When Ru substituting for Cd in tetragonal CdCu$_2$GeSe$_4$ (sublattice concentration 1/4) is calculated with r²SCAN, the substitution energy E$_{sub}$ is 2.43 eV.
When La substituting for Gd in fergusonite TaGdO$_4$ in No. 15 (sublattice concentration 1/4) is calculated with HSE (remark: doubtful: it includes the strain energy of another functional's geometry), the substitution energy E$_{sub}$ is -0.01 eV.
We ran GGA-PBEsol on Re substituting for Ga in Fe-Co-Ga compound FeCo$_2$Ga in No. 225 (sublattice concentration 1/8) and found that its substitution energy E$_{sub}$ is 1.84 eV.
We ran optPBE-vdW on Rh substituting for Sc in rock-salt ScN in Fm-3m (1 in 27) (remark: doubtful: it includes the strain energy of another functional's geometry) and found that its substitution energy E$_{sub}$ is 4.73 eV.
We ran r²SCAN on Ni substituting for Si in zinc-blende SiGe in F-43m (1 in 27) (remark: doubtful) and found that its substitution energy E$_{sub}$ is 1.03 eV.
We ran r2SCAN-L on Na substituting for Si in yttrium silicide (Y$_5$Si$_3$) in No. 193 (sublattice concentration 1/12) (remark: doubtful: it includes the strain energy of another functional's geometry) and found that its substitution energy E$_{sub}$ is 3.75 eV.
When P substituting for Te (site 1 of 3) in Hg$_2$Cd$_2$STe$_3$ in No. 25 (sublattice concentration 1/12) is calculated with GGA-PBEsol, the substitution energy E$_{sub}$ is 1.06 eV.
When Pb substituting for Au in potassium gold phosphide (K$_2$AuP) in No. 63 (sublattice concentration 1/8) is calculated with GGA-PBEsol (remark: doubtful), the substitution energy E$_{sub}$ is 1.61 eV.
When Au substituting for Ni (site 3 of 3) in Co-Pd-Ni compound CoPdNi$_6$ in No. 65 (sublattice concentration 1/24) is calculated with r²SCAN, the substitution energy E$_{sub}$ is 0.66 eV.
We ran MACE-MPA-0+D3(BJ) (machine-learned potential) on La substituting for Hf in hafnium selenide (HfSe$_3$) in No. 11 (sublattice concentration 1/8) (remark: doubtful) and found that its substitution energy E$_{sub}$ is -0.57 eV.
When In substituting for Ga in GaCdNO in No. 29 (sublattice concentration 1/8) is calculated with GGA-PBEsol, the substitution energy E$_{sub}$ is 1.39 eV.
When W substituting for Ga in GaTi$_2$C MAX phase (sublattice concentration 1/8) is calculated with SevenNet-l3i5 (machine-learned potential), the substitution energy E$_{sub}$ is 2.43 eV.
We ran PET-OMat-S (machine-learned potential) on Al substituting for Si (3-fold site) in hafnium nickel silicide (Hf$_3$Ni$_2$Si$_4$) in No. 12 (sublattice concentration 1/12) and found that its substitution energy E$_{sub}$ is 0.60 eV.
When Pb substituting for Ir in L10 IrV in No. 123 (sublattice concentration 1/16) is calculated with HSE, the substitution energy E$_{sub}$ is 1.67 eV.
We ran GGA-PBEsol on Al substituting for Pb (next to 1 Se and 5 Te) in Pb$_4$SeTe$_3$ in No. 2 (sublattice concentration 1/16) and found that its substitution energy E$_{sub}$ is 0.66 eV.
When Ti substituting for Zr in zirconium tantalum carbide (ZrTaC$_2$) in No. 166 (sublattice concentration 1/8) is calculated with GGA-PBEsol, the substitution energy E$_{sub}$ is 0.28 eV.
We ran PET-OMat-S (machine-learned potential) on Pb substituting for In (site 4 of 6) in In$_6$PAs$_4$Sb in No. 156 (sublattice concentration 1/18) and found that its substitution energy E$_{sub}$ is 0.86 eV.
We ran AM05 on Sc substituting for Co in Co-Sn compound CoSn$_2$ in No. 140 (sublattice concentration 1/8) (remark: doubtful: it includes the strain energy of another functional's geometry) and found that its substitution energy E$_{sub}$ is -0.05 eV.
We ran HSE on Sb substituting for P (site 2 of 2) in CsSiP2O7F in P21 (1 in 8) and found that its substitution energy E$_{sub}$ is 5.32 eV.
When Pd substituting for Ni in nickel carbide (Ni$_3$C) in No. 182 (sublattice concentration 1/18) is calculated with GGA-PBEsol, the substitution energy E$_{sub}$ is 0.48 eV.
We ran rev-vdW-DF2 on Si substituting for Al (next to 1 Al and 3 Te) in GaAl2Te3 in C2/m (1 in 12) (remark: doubtful: it includes the strain energy of another functional's geometry) and found that its substitution energy E$_{sub}$ is 1.69 eV.
We ran r²SCAN on As substituting for O in Ca3SiO in Imma (1 in 6) and found that its substitution energy E$_{sub}$ is 6.66 eV.
When Pb substituting for Mg in post-perovskite MgGeO$_3$ in No. 63 (sublattice concentration 1/6) is calculated with DFT-LDA (remark: doubtful: it includes the strain energy of another functional's geometry), the substitution energy E$_{sub}$ is 5.32 eV.
We ran MACE-MPA-0 (machine-learned potential) on Co substituting for Al (site 2 of 2) in D022 Al$_3$Nb (sublattice concentration 1/27) and found that its substitution energy E$_{sub}$ is 0.67 eV.